Simulation summary

Calculations on H2 adsorbed on methylated amorphous SiO2 (a model of SiOCH), with 2.8 Si-CH3 and 1.4 OH per nm², carrying the product of O-H* + WCl5 → O-WCl4* + HCl (1.45 nm² cell, gas at 10 Pa) with transition-state theory on r2SCAN+rVV10 (remark: not checked against measurements; one patch of a glass that a learned potential made; the reference surface relaxed to a lower form; the slab may have a lower form) yield a log10 of the equilibrium fractional coverage by the intact molecule at 250 °C, ignoring reactions of -6.9.